The initial uptake of MoO2Cl2 after the inhibitor (dimethylamino)trimethylsilane (100 Pa; a full layer wherever it stays) on Si(100)-(2×1), with one OH and one H on each dimer, and every OH on the same side of the row versus amorphous HfO2 with 6.7 OH per nm² (at 10 Pa precursor) was studied in transition-state theory on r2SCAN+rVV10 (no better than guessing on published processes) (remark: this method missed its lab check on sticking probabilities; first steps on ideal surfaces, not a film's selectivity; one patch of a glass that a learned potential made; this approach missed its lab check on selectivity; uptake on hydroxylated Si may be too low), where its log10 of the uptake rate on hydroxylated Si over that on HfO2 (250 °C) equals -22.6.